First-principles data

PBEsol+DMFT run on Ru₃Si (#225) finished: highest long-lived on-site d-electron moment in the paramagnetic (PM) phase = 0.668 Bohr magnetons, largest unscreened (instantaneous) d-shell local moment = 1.658 Bohr magnetons, mass enhancement m*/m = 1.508
PBEsol+DMFT run on Zr₃NbCN₂ (#44) finished: highest long-lived on-site d-electron moment in the paramagnetic (PM) phase = 0.095 Bohr magnetons, largest unscreened (instantaneous) d-shell local moment = 1.664 Bohr magnetons, mass enhancement m*/m = 1.026
PBEsol+DMFT run on Ag₂CuF₄ (#64), ε_biax = +1% in the (001) plane, all other strains zero finished: highest long-lived on-site d-electron moment in the paramagnetic (PM) phase = 0.938 Bohr magnetons, largest unscreened (instantaneous) d-shell local moment = 0.980 Bohr magnetons
PBEsol+DMFT run on Fe2Ni12GaGe (I4/mmm) finished: highest long-lived on-site d-electron moment in the paramagnetic (PM) phase = 2.544 Bohr magnetons, largest unscreened (instantaneous) d-shell local moment = 2.771 Bohr magnetons
PBEsol+DMFT run on Co₂Pd₃Pt₄ (#12) finished: highest long-lived on-site d-electron moment in the paramagnetic (PM) phase = 1.684 Bohr magnetons, largest unscreened (instantaneous) d-shell local moment = 1.942 Bohr magnetons, mass enhancement m*/m = 2.914
PBEsol+DMFT run on NbMnRuGa (F-43m), -4.5% biaxial strain in the (001) plane, other dimensions held finished: highest long-lived on-site d-electron moment in the paramagnetic (PM) phase = 0.853 Bohr magnetons, largest unscreened (instantaneous) d-shell local moment = 2.043 Bohr magnetons, mass enhancement m*/m = 1.638
PBEsol+DMFT run on AlB2-type CrB2 (P6/mmm), -1.5% biaxial strain in the (0001) plane finished: highest long-lived on-site d-electron moment in the paramagnetic (PM) phase = 0.821 Bohr magnetons, largest unscreened (instantaneous) d-shell local moment = 2.037 Bohr magnetons, mass enhancement m*/m = 2.102
PBEsol+DMFT run on HoCoC (P42/mmc), at 2.5 GPa finished: highest long-lived on-site d-electron moment in the paramagnetic (PM) phase = 0.574 Bohr magnetons, largest unscreened (instantaneous) d-shell local moment = 1.519 Bohr magnetons, mass enhancement m*/m = 2.072
PBEsol+DMFT run on Ti₃SiC₄ (#187) finished: highest long-lived on-site d-electron moment in the paramagnetic (PM) phase = 0.045 Bohr magnetons, largest unscreened (instantaneous) d-shell local moment = 1.517 Bohr magnetons, mass enhancement m*/m = 1.086
PBEsol+DMFT run on CoInAl₄ (#6) finished: highest long-lived on-site d-electron moment in the paramagnetic (PM) phase = 0.151 Bohr magnetons, largest unscreened (instantaneous) d-shell local moment = 1.343 Bohr magnetons, mass enhancement m*/m = 1.208
PBEsol+DMFT run on Sc2CrMnCSi2 (Cm), Cm order with 33% unlike pairs finished: highest long-lived on-site d-electron moment in the paramagnetic (PM) phase = 0.902 Bohr magnetons, largest unscreened (instantaneous) d-shell local moment = 2.119 Bohr magnetons, mass enhancement m*/m = 1.671
PBEsol+DMFT run on Ta₅MoSi₂ (#115) finished: highest long-lived on-site d-electron moment in the paramagnetic (PM) phase = 0.116 Bohr magnetons, largest unscreened (instantaneous) d-shell local moment = 1.731 Bohr magnetons, mass enhancement m*/m = 1.017
PBEsol+DMFT run on FePd8Cu2 (C2/m) finished: highest long-lived on-site d-electron moment in the paramagnetic (PM) phase = 3.030 Bohr magnetons, largest unscreened (instantaneous) d-shell local moment = 3.130 Bohr magnetons
PBEsol+DMFT run on NiTlS (#12) finished: highest long-lived on-site d-electron moment in the paramagnetic (PM) phase = 0.150 Bohr magnetons, largest unscreened (instantaneous) d-shell local moment = 0.996 Bohr magnetons, mass enhancement m*/m = 1.345
PBEsol+DMFT run on Ta₅Cr₄ (#139) finished: highest long-lived on-site d-electron moment in the paramagnetic (PM) phase = 0.183 Bohr magnetons, largest unscreened (instantaneous) d-shell local moment = 1.912 Bohr magnetons, mass enhancement m*/m = 1.164
PBEsol+DMFT run on Hf₃FeIr₂ (#123), (001) plane strained biaxially by +2.4% finished: highest long-lived on-site d-electron moment in the paramagnetic (PM) phase = 0.839 Bohr magnetons, largest unscreened (instantaneous) d-shell local moment = 1.854 Bohr magnetons, mass enhancement m*/m = 1.611